compound; symmetry; system; theory; remark; result
V4InC2As; P-6m2; -; r2SCAN-L; -; density of states within about 0.2 eV of the Fermi energy 0.672 states/eV per atom
CoPdAgIn; Pmmm; [001], [010] shear strain component = +4.5%; CHGNet 0.3.0 (machine-learned potential); "doubtful: it relaxed to a cell whose proportions differ from the given one's by over 8%; without LO-TO splitting"; ω_max(Γ) 202 cm⁻¹
ScMnFe2Co2; Imm2; -; LDA; doubtful: it includes the strain energy of another functional's geometry; mixing energy relative to ScMnFe4 and ScMnCo4 in the F-43m structure -15.24 meV per atom
VFeSb; P63/mmc; -; HISS; -; computed E_gap 0.00 eV
ordered K0.5Rb1.5Se0.5Te0.5; R3m; -; r²SCAN; -; computed E_gap 2.15 eV
Ca2N2Se; C2/c; -; PBEsol+D3(BJ); -; density of states within about 0.4 eV of the Fermi energy 0.500 states/eV per atom
Ta3AlC; Cmcm; -; r²SCAN; -; density of states within about 0.2 eV of the Fermi energy 0.338 states/eV per atom
C2MgN2S2; P2_1/c; keeping the C2HgN2S2 lattice; HSE12s; -; computed E_gap 3.98 eV
YScB4; Immm; -; r²SCAN; -; ΔHf -0.74 eV/atom
SrSnF6; R-3; -; r²SCAN; -; "arithmetic mean of the Voigt and Reuss shear moduli 7.15 GPa; E_VRH 11.80 GPa; C11 13.00 GPa; C12 -9.35 GPa; C13 2.51 GPa"
SrMoAsO6; P312; -; r²SCAN; -; frequency of the lowest Γ-point optical mode (negative values denote imaginary frequencies) 117.5 cm⁻¹
Rb2PbF2Cl2; I4/mmm; -; r²SCAN; -; ΔHf -2.34 eV/atom